## Tl2MnZr2Te6 [C2/m, No. 12]
r2SCAN+rVV10 results
VBM-referenced center of mass of the occupied Zr 4d partial DOS: -2.84 eV
number of electrons in occupied 5s states per Te atom: 1.8
VBM-referenced center of mass of the occupied Te 5s partial DOS: -11.11 eV
number of electrons in occupied 5p states per Te atom: 4.5
VBM-referenced center of mass of the occupied Te 5p partial DOS: -2.62 eV